DFT results

Within rev-vdW-DF2, the band of the C-O stretch of CO bonded to Ru (the lower in wavenumber of 2 such; one mode per cell) at the reacting site after the step Ru(dmbd)(CO)3 → Ru(dmbd)(CO)2* + CO (dmbd = 2,3-dimethylbutadiene) on hydroxylated α-Al2O3(0001) surface with 15.3 bridging OH groups per nm² (computational cell 1.4 nm² in area) (remark: the product may have lower forms) is found to have a mean bond length ⟨r⟩ of the stretching bonds of 1.167 angstrom.